DFT results

1. KLuPo2 (P63/mmc): DFT (r2SCAN) lattice parameter a 4.515 angstrom, unit-cell parameter c 16.85 angstrom, density ρ 7.054 g/cc, average distance from each atom to its closest neighbor 3.250 angstrom
2. In3AsS2Se4 (Cm, monoclinic), on the lattice of Sb3AsS2Se4: HSE06+D3(BJ) calculated band gap Eg 0.79 eV
3. GaAl4P5 (I-4): DFT (r2SCAN) lattice parameter a 8.655 angstrom, unit-cell parameter c 5.474 angstrom, density ρ 2.693 g/cc, average distance from each atom to its closest neighbor 2.370 angstrom, shortest center-to-vertex distance in the P coordination polyhedron 2.369 angstrom, d_max from P to its first coordination shell 2.371 angstrom
4. Nb6C2N (P312): MACE-MPA-0 (machine-learned potential) B0 250 GPa